Simulation summary

compound; space group; case; functional; remark; work function [eV]; expt.
WSi2; -; (2 1 -1) surface, C11b structure, unreconstructed, vicinal to (110), second lowest-energy edge termination in PBEsol at midway chemical potentials, whose least coordinated atom is Si with 5 neighbours, with 1 more Si atom per period than the crystal and its terraces would have; r2SCAN+rVV10 on rescaled PBEsol geometries; not checked against measurements; 5.2; -
Rh2Si; Pnma; (102) facet, outer planes as cut: Rh/Rh/Si/Si at depths of 0.0/0.5/0.7/0.9 Å, axes: 5.5 × 3.9 × 7.4 Å; rev-vdW-DF2; not checked against measurements; 5.0; -
Cu(111) with 25% of its top-layer atoms replaced by Ga; -; -; RPBE; the added element's arrangement is assumed; 4.5; -
Ru(0001) with 25% of its top-layer atoms replaced by Co; -; -; PBEsol; the added element's arrangement is assumed; 5.1; -
RuAl; Pm-3m; (401) facet, unreconstructed, vicinal to Al-ended (100), second lowest-energy edge termination in PBEsol at midway chemical potentials, whose least coordinated atom is Al with 8 neighbours, with 0.5 fewer Al atoms per period than the crystal and its terraces would have; r2SCAN+rVV10 on rescaled PBEsol geometries; not checked against measurements; 3.9; -
Rh; Fm-3m; (223) facet, off-cut from (111), not reconstructed; RPBE on rescaled PBEsol geometries; not checked against measurements; 4.8; Rh (Fm-3m): work function = 4.9 eV (polycrystal, Richardson fit with A = 100, thermionic emission)
bare Co(0001); -; -; r2SCAN+rVV10; -; 5.1; -
Ta(110) under 1.5% of biaxial compression; -; -; RPBE; -; 4.7; -
Mo(110) under 1.5% of biaxial tension; -; -; PBEsol; -; 4.7; -